Pt2Pd3Ni3 (space group Pmmm), on the lattice of Fe2Pd3Ni3 by r2SCAN meta-GGA (remark: doubtful) -> K0 291 GPa
6H-SiC, +5.4% [11-20]/[1-100] shear strain by HSE06 hybrid DFT -> calculated minimum vertical band gap 3.959 eV, directionally averaged hole effective mass (harmonic mean) 0.604 m_e, strain-induced change in total energy 19.26 meV atom⁻¹, shear stress 11.12 GPa; vs observed: unstrained SiC (3C, F-43m): smallest direct gap = 6.0 eV (298 K); unstrained SiC (6H, P63mc): hole mass = 1 m_e (single overall value)
Pb2STe (space group R3m), (0001) biaxial strain, ε = -1% by r2SCAN meta-GGA -> directionally averaged hole effective mass (harmonic mean) 0.151 m_e, strain-induced change in total energy 1.440 meV atom⁻¹, mean in-plane normal stress in the tension-positive convention -0.744 GPa
MgPb5Se3S3 (space group P4/mmm) by r2SCAN meta-GGA -> directionally averaged hole effective mass (harmonic mean) 0.173 m_e, Hill-averaged shear modulus GH 23.46 GPa, VRH Young's modulus 60.99 GPa, elastic modulus C11 93.57 GPa, elastic modulus C12 51.22 GPa
PbTaNbV2O11 (space group R3m), -1% biaxial strain in the (0001) plane by DFT (PBEsol) -> calculated minimum vertical band gap 2.414 eV
Pt2GaSn (space group Fdd2) by DFT (PBEsol) -> DOS within ~0.4 eV of EF 0.338 states/eV per atom, Hill-averaged shear modulus GH 43.15 GPa, VRH Young's modulus 117.5 GPa, ν_VRH 0.362, vL (polycrystal) 3.882 km/s, speed of sound (shear waves, polycrystal) 1.806 km/s
MnCa2O4 (space group I4/mmm) by DFT (PBEsol) (remark: not the ground state) -> atomic volume 11.4 Å³/atom
Li2ZnBr2I2 (space group P1), +2% uniaxial strain along [010], other dimensions held by HSE06 hybrid DFT -> calculated minimum vertical band gap 4.542 eV, strain-induced change in total energy 0.724 meV atom⁻¹, σ_uniaxial (tensile > 0) 0.357 GPa